First-principles data

formula & space group & case & functional & remark & ionization potential [eV] \\
\hline
(010) Bi3SbSe6 surface & P2_1/m & d_slab = 6.1 Å & DFT-PBEsol & doubtful: the cells may differ in a second way, such as a distortion that only some of them made, so their differences needn't come from the stated change & 5.2 \\
(111) antifluorite dimagnesium carbide surface & - & d_slab = 15.7 Å & hybrid DFT (HSE06) & - & 3.3 \\
Sr2ScBiO6 & R-3 & (11-20) surface, 8.7 Å film & hybrid DFT (HSE06) & - & 6.8 \\
Ba2YNbO6 (BYNO) & Fm-3m & (110) facet, d_slab = 5.9 Å & AM05 & - & 4.7 \\
ScBi3O6 & P21/c & (010) surface, 12.3 Å film & DFT-PBEsol & doubtful: the cell isn't fully relaxed & 5.4 \\
(001) TlCO2H surface & Pnna & d_slab = 11.7 Å & HISS+SOC & - & 7.5 \\
SnCu2Br6 & R-3 & 2D form, 4 ML & DFT (LDA) & - & 6.1 \\
NaZnAsO4 (sodium zinc arsenate) & I-4 & (100) facet, d_slab = 10.2 Å & hybrid DFT (HSE06) & - & 8.1 \\